Within HSE06, O on C's site next to Sn on C's site in C [Fd-3m] (charge +1, spin 1/2, about Cs symmetry, nucleus: C with 4 C at 1.49 to 1.55 Å, 1.49 Å from the atom with the most spin, mean of 2 alike) is found to have a ¹³C hyperfine tensor eigenvalue with the smallest absolute value of -20.3 MHz, a ¹³C hyperfine tensor eigenvalue with the second-largest absolute value of -25.2 MHz, an A(¹³C) principal value (largest in magnitude) of -26.9 MHz and a core-polarization contribution to the ¹³C isotropic hyperfine coupling constant of 1.70 MHz.

Within HSE06, substitutional Cd on the Si site in 4H-SiC [P6₃mc] (4H polytype, charge 0, spin 1, on the hexagonal site of Si, about Cs symmetry, nucleus: C with 4 Si at 1.88 to 1.89 Å, 2.89 Å from the atom with the most spin) is found to have a ¹³C hyperfine tensor eigenvalue with the smallest absolute value of 4.19 MHz, a ¹³C hyperfine tensor eigenvalue with the second-largest absolute value of 4.25 MHz, an A(¹³C) principal value (largest in magnitude) of 12.2 MHz and a core-polarization contribution to the ¹³C isotropic hyperfine coupling constant of -2.77 MHz.

A F–C defect pair (F_O–C_Al) in α-Al₂O₃ [R3̄c] (charge +1, spin 1/2, about C1 symmetry, nucleus: C with 3 O at 1.39 to 1.40 Å, part of the defect and with the most spin) was studied in HSE06, where its ¹³C hyperfine tensor eigenvalue with the smallest absolute value equals 305 MHz, its ¹³C hyperfine tensor eigenvalue with the second-largest absolute value equals 306 MHz, its A(¹³C) principal value (largest in magnitude) equals 546 MHz and its core-polarization contribution to the ¹³C isotropic hyperfine coupling constant equals -87.8 MHz.